| Compound | Functional | Remark | Result |
|---|---|---|---|
| amorphous silicon magnesium oxynitride (Si0.57Mg0.43O0.737N0.556) | r2SCAN+rVV10 | a learned potential made the glass | density 2.869 g/cm3; modulus of elasticity 147 GPa; average cation coordination 4.28; mean nearest-neighbour bond distance 1.868 Å; energy of formation from the elements -2.15 eV/atom |
| a-Al0.79Si0.21Ox | r2SCAN+rVV10 | a learned potential made the glass | density 3.030 g/cm3; modulus of elasticity 134 GPa; average cation coordination 4.44; mean nearest-neighbour bond distance 1.780 Å; energy of formation from the elements -3.14 eV/atom |
| a-Se0.61S0.31In0.08 | r2SCAN+rVV10 | a learned potential made the glass | density 3.799 g/cm3; modulus of elasticity 14.1 GPa; mean coordination 2.30; mean nearest-neighbour bond distance 2.371 Å; energy of formation from the elements -0.0135 eV/atom |
| amorphous Si49Se51 | r2SCAN+rVV10 | a learned potential made the glass | density 3.215 g/cm3; modulus of elasticity 30.0 GPa; mean coordination 2.98; mean nearest-neighbour bond distance 2.318 Å; energy of formation from the elements -0.242 eV/atom |
| amorphous silicon yttrium magnesium barium oxynitride (Si0.51Y0.19Mg0.18Ba0.12O1.207N0.265) | r2SCAN+rVV10 | a learned potential made the glass | density 3.759 g/cm3; modulus of elasticity 99.2 GPa; average cation coordination 5.13; mean nearest-neighbour bond distance 2.123 Å; energy of formation from the elements -2.86 eV/atom |
| Fe0.45B0.21Hf0.2Ni0.14 metallic glass | r²SCAN | a learned potential made the glass | density 9.774 g/cm3; mean coordination 11.9; mean nearest-neighbour bond distance 2.566 Å; energy of formation from the elements -0.126 eV/atom |
| Ni0.59Si0.18Zr0.16Al0.07 metallic glass | r²SCAN | a learned potential made the glass | density 7.269 g/cm3; mean coordination 11.9; mean nearest-neighbour bond distance 2.615 Å; energy of formation from the elements -0.496 eV/atom |
| a-Te0.65Sb0.2Sn0.15 | r2SCAN+rVV10 | a learned potential made the glass | density 5.965 g/cm3; modulus of elasticity 22.8 GPa; mean coordination 2.86; mean nearest-neighbour bond distance 2.944 Å; energy of formation from the elements -0.0418 eV/atom |
| amorphous As24Sb23Ge11.5Se41.5 | a learned potential | - | density 4.896 g/cm3; number density 33.85 atoms/nm³; mean coordination number ⟨r⟩ 2.808 |
| a-Ba0.45Te0.55Ox | r2SCAN+rVV10 | a learned potential made the glass | density 5.256 g/cm3; modulus of elasticity 31.4 GPa; average cation coordination 5.25; mean nearest-neighbour bond distance 2.473 Å; energy of formation from the elements -2.00 eV/atom |
| amorphous Sn66Al25In9 oxide | r2SCAN+rVV10 | a learned potential made the glass | density 5.970 g/cm3; modulus of elasticity 133 GPa; average cation coordination 5.58; mean nearest-neighbour bond distance 2.026 Å; energy of formation from the elements -2.06 eV/atom |
| amorphous In50Al27Sn23 oxide | r2SCAN+rVV10 | a learned potential made the glass | density 5.993 g/cm3; modulus of elasticity 117 GPa; average cation coordination 5.43; mean nearest-neighbour bond distance 2.053 Å; energy of formation from the elements -2.14 eV/atom |
| a-Se0.49Ge0.29Sb0.22 | r2SCAN+rVV10 | a learned potential made the glass | density 4.971 g/cm3; modulus of elasticity 24.8 GPa; mean coordination 2.85; mean nearest-neighbour bond distance 2.549 Å; energy of formation from the elements -0.115 eV/atom |
| a-Ti0.44Hf0.31La0.25Ox | r2SCAN+rVV10 | a learned potential made the glass | density 6.348 g/cm3; modulus of elasticity 113 GPa; average cation coordination 6.32; mean nearest-neighbour bond distance 2.172 Å; energy of formation from the elements -3.59 eV/atom |
| amorphous tin gallium indium oxide (Ga/(Sn+Ga+In) = 0.38, In/(Sn+Ga+In) = 0.22) | r2SCAN+rVV10 | a learned potential made the glass | density 6.237 g/cm3; modulus of elasticity 119 GPa; average cation coordination 5.34; mean nearest-neighbour bond distance 2.031 Å; energy of formation from the elements -1.84 eV/atom |
| a-Si0.38Se0.32Ge0.3 | r2SCAN+rVV10 | a learned potential made the glass | density 3.974 g/cm3; modulus of elasticity 60.5 GPa; mean coordination 3.35; mean nearest-neighbour bond distance 2.392 Å; energy of formation from the elements -0.0432 eV/atom |
| a-Se0.61S0.2Sb0.13As0.06 | r2SCAN+rVV10 | a learned potential made the glass | density 4.209 g/cm3; modulus of elasticity 14.7 GPa; mean nearest-neighbour bond distance 2.425 Å; energy of formation from the elements -0.00136 eV/atom |
| a-Si0.63Al0.17Ca0.1Ge0.1Ox | r2SCAN+rVV10 | a learned potential made the glass | density 2.590 g/cm3; modulus of elasticity 65.9 GPa; average cation coordination 4.18; mean nearest-neighbour bond distance 1.765 Å; energy of formation from the elements -2.91 eV/atom |
| Fe0.68P0.17Si0.15 metallic glass | r²SCAN | a learned potential made the glass | density 6.716 g/cm3; mean coordination 11.9; mean nearest-neighbour bond distance 2.550 Å; energy of formation from the elements -0.141 eV/atom |
| a-Ge0.44S0.39Te0.17 | r2SCAN+rVV10 | a learned potential made the glass | density 4.043 g/cm3; modulus of elasticity 25.7 GPa; mean coordination 2.85; mean nearest-neighbour bond distance 2.416 Å; energy of formation from the elements -0.131 eV/atom |
| a-Ge0.49Se0.31Sb0.2 | r2SCAN+rVV10 | a learned potential made the glass | density 5.203 g/cm3; modulus of elasticity 38.9 GPa; mean coordination 3.24; mean nearest-neighbour bond distance 2.557 Å; energy of formation from the elements -0.00959 eV/atom |
| amorphous hafnium tellurium oxide (Te/(Hf+Te) = 0.12) | r2SCAN+rVV10 | a learned potential made the glass | density 8.736 g/cm3; modulus of elasticity 124 GPa; average cation coordination 6.11; mean nearest-neighbour bond distance 2.093 Å; energy of formation from the elements -3.40 eV/atom |
| amorphous hafnium aluminum oxynitride (Hf0.51Al0.49O0.99N0.51) | r2SCAN+rVV10 | a learned potential made the glass | density 7.097 g/cm3; modulus of elasticity 166 GPa; average cation coordination 5.15; mean nearest-neighbour bond distance 2.005 Å; energy of formation from the elements -2.76 eV/atom |
| a-Sn0.45Al0.26In0.18Ga0.11Ox | r2SCAN+rVV10 | a learned potential made the glass | density 5.842 g/cm3; modulus of elasticity 131 GPa; average cation coordination 5.43; mean nearest-neighbour bond distance 2.009 Å; energy of formation from the elements -2.14 eV/atom |